Q: What does HSE06 give for a neutral missing P atom (v_P) (site 1 of 5) in ordered In0.375Ga0.625P0.625As0.375 (Pmm2, orthorhombic) (supercell of 32 atoms)?
A: The computed largest eigenvalue gap in the neighborhood of the Fermi level is 0.366 eV and the computed E_gap (HOMO-LUMO) is 0.000 eV.

Task: estimate the r²SCAN+rVV10 result for a neutral missing O atom (v_O) (site 3 of 3) in CuBaK2N6O12 (Fmmm, orthorhombic) (supercell of 44 atoms).
Answer: computed largest eigenvalue gap in the neighborhood of the Fermi level 0.514 eV and computed E_gap (HOMO-LUMO) 0.514 eV

Q: What does HSE06 give for a substitutional S impurity at the Sb site (S_Sb) (site 3 of 3) in Ga7AsSb6 (Imm2, orthorhombic) (1-in-12 replacement)?
A: The computed largest eigenvalue gap in the neighborhood of the Fermi level is 0.277 eV and the computed E_gap (HOMO-LUMO) is 0.000 eV.

Task: estimate the r²SCANh result for a substitutional Sn impurity at the Ca site (Sn_Ca) in RuLa2CaO6 (P21/c, monoclinic) (1-in-4 replacement).
Answer: computed largest eigenvalue gap in the neighborhood of the Fermi level 1.159 eV, computed E_gap (HOMO-LUMO) 1.159 eV, total spin magnetic moment of the cell 6 μ_B and largest atomic spin magnetic moment 1.301 μ_B